First-principles data

At the ωB97X-D3(BJ) level, the reactant complex of the gas-phase oxidative addition PtCl2(CO) + Cl2 → PtCl4(CO) (singlet) shows an internuclear distance R(Cl-Cl) of the bond that undergoes scission of 1.98 angstrom, a Mayer bond order of the chlorine–chlorine bond that breaks during the reaction of 1.08, a Pt–Cl distance for the shorter bond formed in the reaction of 2.40 angstrom, a bond order from Mayer analysis of the shorter Pt–Cl bond formed on going from reactants to products of 0.40, a Pt–Cl distance for the longer bond formed in the reaction of 3.65 angstrom and a Mayer bond order of the longer Pt-Cl bond formed in the reaction of 0.00.